Calculations on HfPdRhSc (F-43m) with r²SCAN yield a number of 3d electrons per scandium atom in filled states of 1.7, a scandium 3d band centre (filled states only, Fermi level at zero) of -2.74 eV, a number of 5d electrons per hafnium atom in filled states of 2.9, a hafnium 5d band centre (filled states only, Fermi level at zero) of -2.95 eV, a number of 4d electrons per rhodium atom in filled states of 8.4 and a rhodium 4d band centre (filled states only, Fermi level at zero) of -3.08 eV.
Calculations on NiFe2(PO4)2 (P21) with r2SCAN+U yield a C44 of 61.5 GPa, a C55 of 50.3 GPa, a C66 of 42.5 GPa, a C15 of -25.3 GPa, a C25 of -15.5 GPa and a C35 of -16.6 GPa.
Calculations on C₂₄H₃₄N₂O₂Si₂ (P-1) with HSE06 yield a calculated bandgap of 5.07 eV.
Calculations on AsLaNiRhSb (P4/nmm) with r²SCAN yield a bulk modulus −V(∂P/∂V) of 118 GPa.
Calculations on AuBaLaS₃ (Pnma) with r2SCAN+rVV10 yield a Bader partial charge averaged over Ba sites of 1.46 e, a Bader partial charge averaged over La sites of 1.92 e, a Bader partial charge averaged over Au sites of -0.10 e and a Bader partial charge averaged over S sites of -1.10 e.
With HSE06, we obtain for CoCs₂S₄Ti (Fddd) a calculated minimum direct energy gap of 3.24 eV.
Calculations on PtSn₂Y₃ (Pnma) with r²SCAN yield a Pt–Sn nearest-neighbor distance of 2.77 angstrom and an Y–Pt nearest-neighbor distance of 2.94 angstrom.
With r2SCAN+rVV10, we obtain for C₁₆H₁₀CdN₆S₂ (P-1) an effective hole mass for density of states calculations of 13 mₑ, a hole effective density of states (Nv) at room temperature of 1.2e+21 cm^-3 and a ΔE(VB1–VB2) of 0.01 eV.